{"compound": "KFeSe2", "space_group": "C2/c", "method": "r2SCAN+rVV10", "density [g/cm³]": 3.88, "energy above competing phases [meV/atom]": -53, "cohesive energy [eV/atom]": 3.72}
{"compound": "rhombohedral Ni₂O₃", "space_group": "R3̄", "measured": "Ni2O3 (phase not stated): density = 4.8 g/cm³", "method": "r2SCAN+rVV10", "density [g/cm³]": 6.19, "energy above competing phases [meV/atom]": -35, "cohesive energy [eV/atom]": 4.81}